DFT results

Within r2SCAN+rVV10, Cu2ZnGeTe4 [I-42m] (temperature: 300) is found to have a share of the heat-carrying phonons' scattering that is by four-phonon collisions at 300 K by the Boltzmann equation in r2SCAN of 17.4 % and a free path beyond which half of the heat is carried at 300 K by the Boltzmann equation in r2SCAN of 142.5 nm.
Within r²SCAN, trigonal Gd2HgO4 [P-3m1] (temperature: 300) is found to have a share of the heat-carrying phonons' scattering that is by four-phonon collisions at 300 K by the Boltzmann equation in r2SCAN of 6.7 % and a free path beyond which half of the heat is carried at 300 K by the Boltzmann equation in r2SCAN of 55.9 nm.